Computed values

B1 magnesium oxide, Fe_Mg, spin magnetic moments of 4 and 5 μB in charge states +2 and +1, respectively / r2SCAN meta-GGA (remark: such energies were too low in their lab check) / vertical emission energy if radiative (electron capture at charge +2): 4.26 eV / vertical photoionization energy (hole release from charge +2): 1.43 eV
cubic yttria, Sc_Y, at the Y site with 6 O neighbors (average distance 2.28 Å), spin moment 0 μB in the 0 charge state and 1 μB in the -1 charge state / HSE06 hybrid DFT (remark: the host also self-traps holes; such energies were too low in their lab check) / vertical emission energy if radiative (hole capture at charge -1): 4.08 eV